Computed values

amorphous TiO2 with 4.1 OH/nm², tetrakis(dimethylamido)titanium adsorbed on a full inhibitor layer of (dimethylamino)trimethylsilane (bound by SiMe3(NMe2) + H* → SiC3H9* + C2H7N; 3.4 per nm²), less one molecule per cell,, supercell area 1.46 nm², p_gas = 10 Pa by transition-state theory on optB88-vdW//r2SCAN+rVV10 (remark: not checked against measurements; one patch of a glass that a learned potential made; with estimated vibrations) -> log10 of the equilibrium fractional coverage by the intact molecule, ignoring reactions (250 °C) -5.3
amorphous Al2O3 with 7.2 OH per nm², bis(ethylbenzene)molybdenum adsorbed on a full inhibitor layer of bis(dimethylamino)dimethylsilane (bound by SiMe2(NMe2)2 + H* → SiC4H12N* + C2H7N; 1.8 per nm²), less one molecule per cell,, 1.11 nm² cell, gas at 10 Pa by transition-state theory on optB88-vdW//r2SCAN+rVV10 (remark: not checked against measurements; crowded by its periodic images; one patch of a glass that a learned potential made; the slab has a lower form; with estimated vibrations) -> log10 of the equilibrium fractional coverage by the intact molecule, ignoring reactions (250 °C) -0.2